According to PBE+D3(BJ), substitutional Bi on the Se site (site 1 of 3) in ZrHfSSe3 in No. 156 (1 in every 12 substituted) (remark: doubtful) has a net spin magnetisation per cell of 0.160 μB and a maximum atom-resolved spin moment of 0.031 μB.